Calculated properties

At the ensemble Monte Carlo (on r²SCAN's valleys corrected by HSE06) level, CaMg2As2 (space group #164) shows an electron mobility along the field by Monte Carlo at 600 K of 54 cm²/(V s), a mean energy of electrons at 100 kV/cm and 600 K of 0.117 eV, a mean velocity of electrons over their first 50 nm at 100 kV/cm and 600 K of 0.48 10⁷ cm/s and a drift velocity of electrons at 100 kV/cm and 600 K of 0.49 10⁷ cm/s.